Crystal  Symmetry  Method  Result
Cd<sub>3</sub>Se<sub>3</sub>I<sub>4</sub>  No. 6  DFT-HSE06  theoretical E<sub>g</sub>^dir 2.17 eV; crystallographic density D<sub>x</sub> 3.98 g/cm3; ΔE vs. competing phases 34 meV/atom
Mg3PN  I4/mcm  DFT-HSE06  theoretical band gap 2.32 eV